First-principles data

Within r²SCAN+rVV10 with HSE06 band edges, the As_Al defect in AgAl₃As₂Te₂ in P-4m2 (site 2f at 0.5 0.5 0.28, in the growth that favours it most) (remark: further charges may be stable) is found to have a defect formation energy with EF halfway between the VBM and CBM of 1.16 eV.